| formula | symmetry | system | theory | remark | result |
|---|---|---|---|---|---|
| Cd₃Zn₂Se₄Te | R3m | neutral zinc vacancy (V_{Zn}) (next to 3 Se and 1 Te), 40-atom supercell | LAK | - | calculated gap between filled and empty levels 0.000 eV |
| laitakarite (Bi4Se3) | R-3m | - | r²SCAN+D3(BJ)-ATM+SOC | - | calculated gap between filled and empty levels 0.000 eV |
| Ga₆AlN₇ | I4̄m2 | carbon substitutional on nitrogen (C_{N}) (site 2 of 4), doped with 14.3% carbon | HSEsol | - | calculated gap between filled and empty levels 0.000 eV |
| Sr₁₂Cd₈GeP₁₅ | Cm | - | r²SCAN | doubtful: the moment doesn't fit the electron count, so bands are partly filled on this k-mesh | calculated gap between filled and empty levels 0.000 eV |
| InGa₆Sb₇ | Cm | neutral antimony vacancy (V_{Sb}) (site 7 of 7), 42-atom supercell | PBEsol | doubtful: it relaxed to a cell whose proportions differ from the given one's by over 8% | calculated gap between filled and empty levels 0.000 eV |
| γ-Ba₄Ta₂O₉ | P6₃/m | hydrogen substitutional on oxygen (H_{O}) (5-fold site), site fraction 1/18 | ωB97X | - | calculated gap between filled and empty levels 5.593 eV; net spin moment of the cell 1 μB; largest spin moment on one atom 0.274 μB |
| GaAlAsSb | R3m | - | r²SCAN | - | calculated gap between filled and empty levels 0.090 eV |
| ordered Sn₀.₂₅Ge₀.₁₈₇₅Si₀.₅₆₂₅ | Pm | neutral germanium vacancy (V_{Ge}) (next to 2 Ge, 1 Si and 1 Sn), 32-atom supercell | HSE06 | - | calculated gap between filled and empty levels 0.000 eV |
| Sr₂CoTaO₆ | Fm3̄m | - | HSE06 | doubtful: the cells may be in different spin or electronic states, so their differences needn't come from the stated change | calculated gap between filled and empty levels 3.971 eV |
| ilmenite-type LiNbO3 | R-3 | Co substituting for Li, 25% Co | HISS | - | calculated gap between filled and empty levels 1.756 eV; net spin moment of the cell 2 μB; largest spin moment on one atom 2.464 μB |
| Ni5SiSe2 | - | neutral Ni-on-Se antisite in a sheet, 32-atom cell | SCAN+rVV10 | doubtful: the moment doesn't fit the electron count, so bands are partly filled on this k-mesh | calculated gap between filled and empty levels 0.000 eV |
| Ti2Ru3Sb2 | R3m | neutral Ti vacancy (7-fold site), 28-atom cell | LDA | - | calculated gap between filled and empty levels 0.000 eV |